DFT results

Ta5W4Cr in P4/mmm
functional: r2SCAN meta-GGA
density of states at the Fermi energy including spin-orbit interaction: 0.77 per eV per atom
atomisation energy per atom including spin-orbit effects: 7.19 eV/atom

Hf2Co12B7 in P-6
functional: r2SCAN meta-GGA
Hf 5d orbital occupancy per atom: 3.0
occupied Hf 5d band centre relative to E_F: -3.46 eV
Co 3d orbital occupancy per atom: 7.8
occupied Co 3d band centre relative to E_F: -2.16 eV
B 2p orbital occupancy per atom: 2.7
occupied B 2p band centre relative to E_F: -4.21 eV